Task: estimate the DD-RSH-CAM result for the Co interstitial in cubic GaSb (remark: this charge state isn't settled).
Answer: nearest-neighbour Co–Ga distance, charge state +1 2.68 Å